LaAuAl (space group Pnma) by r²SCAN => mean Bader basin volume (La) 22.9 Å³, mean Bader basin volume (Au) 32.8 Å³, mean Bader basin volume (Al) 13.9 Å³